RuTe8S7O32 [#1]
functional: r2SCAN
crystal density: 4.17 g/cc
atomisation energy per atom: 3.86 eV atom⁻¹

Ba3Ir2O7 [I4/mmm]
functional: r2SCAN, with faces that a learned potential relaxed and DFT didn't
formation energy of a 5 nm nanoparticle from MLIP-relaxed slabs (no DFT relaxation): -1.856 eV atom⁻¹

RbInTe2 [I4/mcm], neutral Te vacancy
functional: r2SCAN+rVV10
M_tot(with vacancy) − M_tot(pristine): 0.00 μB

Fe2Co3Al [#65], (131) slab
functional: r2SCAN
E_vac − EF: 4.8 eV

A15 Ti3Pd, (211) slab
functional: r2SCAN
remark: on (211), with the saddle 0.96 eV below the gas
dissociative adsorption barrier of gas-phase H2S (r2SCAN): 0.00 eV

NaNd4Se5 [#87]
functional: r2SCAN
G: 36 GPa
E-modulus: 93 GPa

La4Ni3O10 [Cmce]
functional: r2SCAN
formation energy from the elements: -2.7 eV atom⁻¹

ZrS3 [P21/m]
functional: DD-RSH-CAM
calculated DD-RSH-CAM band gap: 2.27 eV
measured: optical gap = 2.17 eV (monoclinic, single crystal, optical transmission)

Mg7Zn16SnS24 [#6]
functional: r2SCANh
calculated fundamental gap including spin–orbit effects: 2.91 eV
crystal density: 3.49 g/cc
ΔE vs. competing phases: 41 meV/atom

galaxite (manganese(II) aluminate)
functional: r2SCAN+U, under hydrostatic pressure
bulk modulus K under hydrostatic loading: 199 GPa

CaSnN2 [#33], (110) slab
functional: r2SCAN+rVV10
γ_surf: 1.5 J/m²

Sc2TiRe3 [#166]
functional: r2SCAN
K0: 192 GPa